Computed values

Within r2SCAN, La$_{2}$NiIr$_{4}$Sn$_{3}$ [P$\bar{4}$m2] is found to have a net spin moment of 0.00 μB per atom.

C$_{25}$H$_{27}$N$_{3}$O$_{4}$ [P1] was studied in r2SCAN+rVV10, where its average net Bader charge per C atom equals 0.16 e, its average net Bader charge per H atom equals 0.06 e, its average net Bader charge per O atom equals -0.85 e and its average net Bader charge per N atom equals -0.73 e.

Within r2SCAN+U, U(PO$_{4}$)Cl [Cmcm] is found to have an occupation n_2p per O atom of 4.9, a mean energy of the filled oxygen 2p states measured from the valence band edge of -4.29 eV, an occupation n_3p per Cl atom of 5.4 and a mean energy of the filled chlorine 3p states measured from the valence band edge of -2.16 eV.

NpHfSe4 [Imma] was studied in r2SCAN+rVV10, where its energy offset ΔE to the next same-spin valence band equals 0.04 eV.